First-principles data

With DFT (r2SCAN), we obtain for Cu segregated at the Σ9 (221)[1-10] symmetric tilt grain boundary in fcc Ir (one segregated atom for every 0.89 nm² of boundary) (remark: this method missed its lab check) an energy change on moving the solute from a substitutional site in bulk Ir to the most stable segregation site of -0.21 eV.